r2SCAN on HSE06 geometries gives a vacancy–F defect pair (V_Ga–Fᵢ) in hexagonal GaN (charge -1, spin 1/2, about C1 symmetry, nucleus: Ga with 4 N at 1.93 to 1.95 Å, 1.93 Å from the atom with the most spin) (remark: the sign means little, as η is near 1) a quadrupole coupling eQVzz/h of ⁶⁹Ga of 9.69 MHz.
r2SCAN on HSE06 geometries gives a N interstitial (Nᵢ) in beta-Ga₂O₃ (No. 12) (charge +1, spin 1, about Cs symmetry, nucleus: Ga with 5 O at 1.91 to 2.09 Å and 1 N at 2.04 Å, 2.04 Å from the atom with the most spin, mean of 2 alike) (remark: the sign means little, as η is near 1) a quadrupole coupling eQVzz/h of ⁶⁹Ga of 9.39 MHz.